Calculated properties

Calculations on the N_O–V_Zn complex in monoclinic indium gallium zinc oxide (space group P2/m) (Ga and Zn ordered in rows, charge -2, spin 1/2, on the O site with 2 Ga and 2 Zn at a mean 2.03 Å, about Cs symmetry, nucleus: In with 6 O at 2.14 to 2.23 Å, 3.1 Å from the atom with the most spin) with DD-PBE0 on HSE06 geometries (remark: the isotropic part lacks core polarization) yield a ¹¹⁵In isotropic hyperfine constant of -41.2 MHz and an anisotropic ¹¹⁵In hyperfine interaction constant b (A∥ = a + 2b) of 0.28 MHz.

Calculations on K adatom on free-standing N-doped monovacancy graphene, with the 3 atoms around the C vacancy replaced by N with RPBE on r²SCAN+rVV10 geometries (remark: not checked against measurements; assumes that the spin changes freely) yield an energy barrier for passing through the monolayer from the landing site of 7.89 eV.